formula  symmetry  system  functional  remark  result  experiment
IrSbS  Pmn21  (100) surface, 3.8 Å film  revPBE  -  calculated band gap 0.35 eV  -
ordered Ge₀.₈₇₅Si₀.₁₂₅  Pmm2  neutral missing Si atom, +3% biaxial strain in the (100) plane (cubic {110}), 32-atom supercell, Si-rich conditions  PBE  doubtful: it includes the strain energy of another functional's geometry  defect formation energy 2.42 eV  -
Hf₃SSe₄Te  P3m1  Sb-on-Te substitution, 1 out of 4  PET-OMat-S (machine-learned potential)  doubtful: it includes the strain energy of another functional's geometry  substitution energy 1.32 eV  -
AlB₂N₂P  Imm2  (1 0 0) face, 4.0 Å thin film  PBE+D3  -  density of states within about 0.2 eV of the Fermi level 0.218 states/eV per atom  -
pyrite-type CuSe₂  -  S-on-Se substitution, doped with 6.25% sulfur  PBE  -  lattice constant a 6.153 Å; mean distance from the doped site to its 4 nearest neighbours 2.443 Å; change in volume per atom -1.088 %  -
low-temperature Ni₃Sn₂  -  (0 0 1) face, 16.4 Å thin film  PBE  -  density of states within about 0.2 eV of the Fermi level 0.686 states/eV per atom  -
Y₄O₄TeSe  Cmmm  -  PBE  -  density 5.567 g/cm³; mean distance to the nearest neighbour 2.467 Å; lattice constant a 5.501 Å; lattice constant b 12.34 Å; lattice constant c 5.501 Å; mean distance from Te to its 22 nearest neighbours 3.648 Å  -
Ga2AlP3  I-4m2  (100) surface, 5.8 Å film  MACE-MPA-0 (machine-learned potential)  -  surface energy 0.77 J/m²  -
Ni₂Si  Fmmm  -  PBEsol  -  lattice constant a 3.909 Å; lattice constant b 3.906 Å; lattice constant c 8.323 Å; density 7.602 g/cm³; mean distance to the nearest neighbour 2.330 Å; mean distance from Ni to its 14 nearest neighbours 2.569 Å  Ni2Si (Pnma): density = 7.2 g/cm³ (290 K)
HgS  P3221  Bi substituting for S, 1 in 12  PBE  -  lattice constant c 9.795 Å; mean distance from the doped site to its 2 nearest neighbours 2.772 Å; change in volume per atom 4.069 %  -
bcc Fe  Im-3m  (111) surface, 9.0 Å film  PBEsol  doubtful: it includes the strain energy of another functional's geometry  surface energy 3.13 J/m²  Fe (Im-3m): mean surface energy = 2.17 J/m²
Sc₂GaN₃  P3̄m1  (101̄0) face, 8.1 Å thin film  PET-OMAD-S (machine-learned potential)  -  surface energy 2.80 J/m²  -
BSb  F4̄3m  (1 1 0) face, 9.3 Å thin film  RPBE  -  ionization potential 4.68 eV  -
Ti₃MoSi₄  Pmmm  neutral missing Ti atom (site 3 of 3), 32-atom supercell, -1.5% in-plane biaxial strain, (010)-oriented in the ordered crystal's frame, pure-element reservoirs  r²SCAN  -  defect formation energy 2.05 eV  -
Ta  Im-3m  (110) surface, 11.6 Å film  PBE  -  density of states within about 0.2 eV of the Fermi level 1.361 states/eV per atom  -
WS₃  P4/ncc  ultrathin sheet, 3 monolayers  HSE06  -  electron affinity 4.62 eV  -